DFT results

| formula | space group | functional | Vzz at the S nucleus [×10²¹ V/m²] | EFG asymmetry (S) | S quadrupolar coupling constant CQ (absolute value) [MHz] | frequency of the uppermost S NQR line [MHz] |
|---|---|---|---|---|---|---|
| LiScOS | P2_1/c | r2SCAN meta-GGA | -1.52 | 0.81 | 2.54 | 1.40 |